Formula	Functional	Result
film of MnIr(110) on cubic C(110)	r²SCAN+rVV10	shortest distance across 1.94 Å
film of Ti5Se4(100) on Zn2SnO4(010) [spinel (110)]	r²SCAN+rVV10	shortest distance across 1.72 Å; interface dipole -0.778 eV
film of TaTe2(20-1) on Ca3SnO(100)	r²SCAN+rVV10	shortest distance across 3.04 Å; interface dipole 2.84 eV
film of AuZn(110) on hexagonal BN(0001), fit 2	r²SCAN+rVV10	shortest distance across 3.32 Å; interface dipole 0.692 eV
film of DyH2(111) on La2SiO5(10-1)	r²SCAN+rVV10	shortest distance across 2.21 Å; interface dipole 0.810 eV
film of TaN(10-11) [P-62m] on MgGeN2(010)	r²SCAN+rVV10	shortest distance across 1.97 Å; interface dipole -0.171 eV
P-6m2 MoC(10-10) on Pm-3m BaSnO3(100)	r²SCAN+rVV10	shortest distance across 2.12 Å; interface dipole 1.03 eV
I4/m Zr5Te4(110) on P63mc GaN(11-20)	r²SCAN+rVV10	shortest distance across 2.11 Å; interface dipole -0.907 eV